Computed values

crystal & symmetry & system & method & remark & result \\
\hline
orthorhombic Pb₂ZrTiO₆ (lead zirconate titanate 50/50) & Amm2, No. 38 & neutral missing Pb atom (V_Pb), 30-atom cell, from the pure elements & SevenNet-0+D3(BJ) (machine-learned potential) & - & formation energy E_f 4.14 eV \\
HfTiN & Cmmm & C substituting for N (next to 4 Hf and 2 Ti), 1 in 8 & SevenNet-0 (machine-learned potential) & - & ΔE_sub 1.84 eV \\
Gd2BiO2 & I4/mmm & (101) surface, 11.2 Å film & DFT (PBEsol) & - & magnetic moment 2.79 μB/atom \\
monoclinic Ga₃AlAs₃Sb(010) & Cm, No. 8 & 6.1 Å film & DFT (PBEsol) & doubtful: the gap is so narrow that the bands may be crossed or inverted & calculated energy band gap 0.09 eV \\